## a C dangling bond (backed by three Si) with added NH2 near the interface of SiO2 on the polar faces of 4H-SiC, 1.0 Å into the 4H-SiC from interface 2, the C face, (000-1), of 4H-SiC against SiO2
HSE06 hybrid DFT results
remark: one site in one model; the site was built around H, so may be tight; a lower structure may be missing; its depth differs with its charge; not checked against measurements
passivation reaction energy (negative if exothermic) exchanging atoms with N2 molecules and H2 molecules (Fermi level at mid-gap of 4H-SiC): -0.90 eV
passivation reaction energy (negative if exothermic) from NH3, releasing 1/2 H2, Fermi level at mid-gap of 4H-SiC: 0.21 eV